Crystal  System  Theory  Remark  Result
wurtzite CdSe (P63mc) with In on 6.25% of the Cd sites (1.1×10²¹ cm⁻³)  periodic array of neutral dopants, at the undoped r2SCAN+rVV10 lattice, no spin-orbit coupling  TASK on r2SCAN geometries  not checked against measurements  Fermi level above the conduction band edge (undoped host with as many electrons in rigid bands) 1.351 eV; density of states at the Fermi level (undoped host with as many electrons in rigid bands) 2.2e+21 per eV per cm³
2H-CdSe (P6₃mc) with Cl substituting for 2.78% of the Se, 4.9×10²⁰ cm⁻³  neutral dopant repeated periodically, cell clamped at the dopant-free r2SCAN+rVV10 lattice, SO coupling ignored  TASK on r2SCAN geometries  not checked against measurements  Fermi level above the conduction band edge 0.935 eV
Zn2SnO4 (P4122) with In on 12.5% of the Zn sites (3.1×10²¹ cm⁻³)  periodic array of neutral dopants, site beside 4 O, at the undoped r2SCAN lattice, site symmetry 2, no spin-orbit coupling  TASK on r2SCAN geometries  not checked against measurements; another form is close in energy, and other methods may prefer it  Fermi level above the conduction band edge (undoped host with as many electrons in jellium) 1.843 eV
MgZnO₂ (Pmc2₁) with Sb replacing 3.12% of the Zn atoms, a dopant density of 6.6×10²⁰ cm⁻³  ordered alloy, periodic neutral dopants, undoped r2SCAN lattice parameters, site sym. m, w/o SOC  DFT (r2SCAN)  not checked against measurements; another form is close in energy, and other methods may prefer it  Fermi level above the conduction band edge (undoped host with as many electrons in rigid bands) 0.752 eV; density of states at the Fermi level (undoped host with as many electrons in rigid bands) 1.6e+21 per eV per cm³